With SevenNet-0 (machine-learned potential), we obtain for Nb2Cr2CN2 (Imm2) a bulk elastic modulus of 242 GPa.
With HSE06 hybrid DFT, we obtain for thallium gallium fluoride (TlGaF₆) (#148) (-1.5% isotropic strain within the (0001) plane) a calculated smallest valence-to-conduction band gap at the same k-point of 4.992 eV, an E(ε) − E(0) of 1.070 meV/atom and a mean in-plane stress (negative in compression) of -0.382 GPa.
Calculations on Ge₂SnSSe₂ (#164) with mBEEF yield a ΔE_f of -0.13 eV/atom.
Experimentally, WAlO4 (C2/m) has a density of 7.69 g/cm³ (single crystal). With r2SCAN meta-GGA, we obtain for WAlO4 (Imm2) a theoretical density of 7.529 g/cm^3, a mean NN distance of 1.886 Å, a unit-cell parameter a of 6.371 Å, a b-axis length of 6.562 Å and a unit-cell parameter c of 11.60 Å.
With vdW-DF2, we obtain for ruthenium copper oxide (RuCu₂O₅) (#107) a density of electronic states g(E) within roughly 0.2 eV on either side of the Fermi level of 0.307 states/eV per atom.
Calculations on intermetallic Fe₄ZnGa₃ (#166) (uniaxial [1-100] strain of -0.8%) with PET-OMat-S (machine-learned potential) yield an average volume per atom of 12.7 Å3/atom.
With MACE-MPA-0 (machine-learned potential), we obtain for nickel palladium indium antimonide (NiPd₃InSb) (#156) a C11 of 158.6 GPa, a C12 of 144.6 GPa, a C13 of 66.45 GPa, a C33 of 182.1 GPa and a C44 of 11.15 GPa.
With PET-OMat-S (machine-learned potential), we obtain for Co5Al6 (Immm) (remark: without LO-TO splitting) a highest optical phonon frequency at Γ of 393 1/cm.
With r2SCAN meta-GGA, we obtain for intermetallic Ir₇Pt (#42) (uniaxial [001] strain of -1.5%) a maximum first-shell bond length around platinum of 2.772 Å and a mean strain normal to the load axis of 0.430 %.
With DFT (PBEsol), we obtain for intermetallic TaCoNiTi (#216) a density of electronic states g(E) within roughly 0.2 eV on either side of the Fermi level of 1.234 states/eV per atom, a mean carrier speed at the Fermi energy of 2.917 10⁵ m/s, a degree of spin polarisation around E_F of 9.29 %, a G_Hill of 11.95 GPa, a Young's modulus (Voigt–Reuss–Hill average) of 35.17 GPa and a C11 of 204.0 GPa.
With DFT (PBEsol), we obtain for intermetallic Mg₂Pt₉Ru (#123) a lowest optical phonon frequency at Γ (imaginary shown as negative) of 58.33 1/cm.
With PET-OMat-S (machine-learned potential), we obtain for intermetallic TiMnIrRu (#131) an average volume per atom of 14.3 Å3/atom.
Calculations on palladium silicide (Pd₄Si) (#129) with MACE-MPA-0 (machine-learned potential) yield a ΔE_f of -0.46 eV/atom.
With PBEsol+DMFT, we obtain for Ca2CuF8 (C2/m) (+1% biaxial strain in the (010) plane) a maximum long-time d-shell magnetic moment in the paramagnetic phase of 0.853 Bohr magnetons, a largest unscreened (instantaneous) d-shell local moment of 1.278 Bohr magnetons and a quasiparticle mass enhancement of 3.075.
With r2SCAN meta-GGA, we obtain for vanadium chromium antimonide (V₃Cr₃Sb₂) (#155) (cell parameters taken from V₃Mo₃Sb₂) (remark: doubtful) a density of electronic states g(E) within roughly 0.2 eV on either side of the Fermi level of 0.687 states/eV per atom, a degree of spin polarisation around E_F of -9.79 % and a maximum local spin moment of 3.061 Bohr magnetons.
Calculations on intermetallic MgLa₂Co₂ (#65) (ferromagnetic configuration) with SCAN+rVV10 yield a total magnetic moment per atom of 0.39 μ_B/atom.